Computed values

Task: estimate the hybrid DFT (HSE06) result for Zr2V3W (space group R-3m).
Answer: theoretical VBM–CBM gap 0.00 eV

Task: estimate the hybrid DFT (HSE06) result for Sc$_{6}$SiGeS$_{4}$ (space group Pmmn, #59) ((2+2) SL).
Answer: theoretical VBM–CBM gap 0.00 eV

Task: estimate the optB86b-vdW result for Lu2TaNbO8 (space group P-1) (2 + 2 superlattice).
Answer: theoretical VBM–CBM gap 3.71 eV

Task: estimate the hybrid DFT (HSE06) result for ordered CaMg$_{0.75}$Cd$_{0.25}$ (space group Im$\bar{3}$m, #229).
Answer: theoretical VBM–CBM gap 0.00 eV

Q: What does HSE12s give for 1T-tantalum disulfide?
A: The theoretical VBM–CBM gap is 0.00 eV.

Q: What does DFT (PBEsol) give for MoPdCoNiGe₂ (space group No. 99) (1:1 superlattice)?
A: The theoretical VBM–CBM gap is 0.00 eV.

Q: What does DSH give for Ba$_{2}$Sr$_{2}$SbBiO (space group Cm, #8) ((2+2) SL)?
A: The theoretical VBM–CBM gap is 1.43 eV.

As measured, YNi2B2C (I4/mmm) has a band gap of 0 eV (a metal, no gap).
Task: estimate the hybrid DFT (HSE06) result for YNi$_{2}$B$_{2}$C (yttrium nickel borocarbide) (space group I4/mmm, #139).
Answer: theoretical VBM–CBM gap 0.00 eV

Task: estimate the MS-PBEl result for CaNi$_{2}$GeSi (space group P4/nmm, #129).
Answer: theoretical VBM–CBM gap 0.00 eV

Measurements on Cu5Sn (phase not stated) find a band gap of 0 eV (metallic, no gap).
Task: estimate the OFR2 result for Cu$_{5}$Sn (space group R32, #155).
Answer: theoretical VBM–CBM gap 0.00 eV

Q: What does HISS give for HfPdSi (space group Pnma)?
A: The theoretical VBM–CBM gap is 0.00 eV.

Q: What does PBEsol+DMFT give for ordered RhAl$_{0.5}$In$_{0.5}$ (space group Fm$\bar{3}$m, #225) ((1+1) SL)?
A: The theoretical VBM–CBM gap is 0.00 eV.

In the lab, NaSbSe2 (Fm-3m) shows a band gap of 1.3 eV (298 K, approximate).
Task: estimate the DFT-LDA result for NaSbSe$_{2}$ (space group R$\bar{3}$m, #166).
Answer: theoretical VBM–CBM gap 0.54 eV

Task: estimate the hybrid DFT (HSE06) result for LaCuAuGaGe (space group Imm2, #44) ((1+1) SL).
Answer: theoretical VBM–CBM gap 0.00 eV

Q: What does hybrid DFT (HSE06) give for Ti$_{2}$GaC MAX phase?
A: The theoretical VBM–CBM gap is 0.00 eV.

Q: What does hybrid DFT (HSE06) give for Ir$_{3}$Si$_{2}$ (space group P$\bar{3}$m1, #164)?
A: The theoretical VBM–CBM gap is 0.00 eV.